{"compound": "C1 Si1", "space_group": "F-43m", "system": "under uniaxial compression along [111], all other stress components relaxed", "method": "r2SCAN", "volumetric strain (expansion positive) under 24% compressive strain [%]": -15.3, "volumetric strain (expansion positive) under 26% compressive strain [%]": -16.0, "volumetric strain (expansion positive) under 28% compressive strain [%]": -15.3}
{"compound": "Al3 Nb1", "space_group": "I4/mmm", "system": "D0₂₂, ideal tension in [100], relaxed transverse and shear stresses", "method": "r2SCAN", "remark": "past the first instability in r2SCAN", "ΔV/V_0 at 15% tensile strain [%]": 8.8, "ΔV/V_0 at 15.7% tensile strain [%]": 9.0, "ΔV/V_0 at 16.2% tensile strain [%]": 9.1, "ΔV/V_0 at 16.9% tensile strain [%]": 9.1, "ΔV/V_0 at 17.5% tensile strain [%]": 8.3}